- Y8SiTe4Se3 (space group R-3m), (0001) surface plane, 4 Y termination above SiSe3: r2SCAN+rVV10 E_vac − EF 3.8 eV
- TaFe2 (space group P63/mmc), (10-11) surface plane, Ta termination above TaFe: r²SCAN E_vac − EF 4.1 eV
- Y6C2PSe3 (space group C2/m), (20-1) surface plane, half a layer of Se termination above 2 Y: r²SCAN E_vac − EF 4.8 eV
- Ag2Te2O7 (space group Imma), (101) surface, ending in 2 O over O: r²SCAN E_vac − EF 6.7 eV
- TaWTe4 (space group Cm), (100) surface, ending in Te over Te and W: r2SCAN+rVV10 E_vac − EF 5.0 eV
- Sc3Zr2Co2 (space group C2/m), (100) surface plane, Sc termination above Zr: r²SCAN E_vac − EF 3.6 eV
- CuSi64 (space group R-3m), (11-20) surface plane, CuSi16 termination above 16 Si: r²SCAN E_vac − EF 4.8 eV
- Ba2Pd4In3Sn (space group P-4m2), (101) surface plane, Ba termination above PdIn: r²SCAN E_vac − EF 2.6 eV
- Ba2SrRuO6 (space group I4/m), (001) surface plane, O termination above 2 Ba: r²SCAN E_vac − EF 3.6 eV
- La3Ni2P2N3 (space group I4/mmm), (101) surface plane, half a layer of La termination above Ni: r²SCAN E_vac − EF 2.8 eV
- MoBe12 (space group I4/mmm), (110) surface plane, 2 Be termination above 2 Be and 2 Be: r²SCAN E_vac − EF 5.2 eV
- Mn3SbTe3 (space group P63/m), (11-20) surface plane, Te (out of MnTe) termination above Mn (out of MnTe), Mn (out of MnTe), Te, Te (out of MnTe) and Mn: r2SCAN+rVV10 E_vac − EF 5.1 eV
- Nb6Sn5 (space group Immm), (001) surface plane, 2 Sn termination above 2 Nb: r²SCAN E_vac − EF 4.4 eV
- Cr3Rh (space group Pm-3n), (110) surface plane, Rh termination above Cr: r²SCAN E_vac − EF 4.2 eV
- Dy3InN (space group Pm-3m), (111) surface, ending in half a plane of N over Dy3In: r²SCAN E_vac − EF 3.9 eV
- CaAuP (space group P63/mmc), (10-12) surface plane, AuP termination above 2 Ca: r²SCAN E_vac − EF 3.4 eV